Calculated properties

Re [P63/mmc], interstitial O, under 1 bar each of H2O and H2, if no compound forms | RPBE on rescaled r2SCAN geometries (remark: the same calculation in r2SCAN missed its lab check on heats of solution) | log10 of the solubility in O atoms per host atom (100 °C) -40.0 | log10 of the solubility in O atoms per host atom (400 °C) -23.2 | log10 of the solubility in O atoms per host atom (800 °C) -15.3
niobium nitride [P$\bar{6}$m2], O interstitial (O$_\text{i}$), under 1 bar each of H2O and H2, if no compound forms | r2SCAN+rVV10 on rescaled r2SCAN geometries (remark: not checked against measurements) | log10 of the solubility in O atoms per host atom (100 °C) -35.3 | log10 of the solubility in O atoms per host atom (400 °C) -20.8 | log10 of the solubility in O atoms per host atom (800 °C) -13.9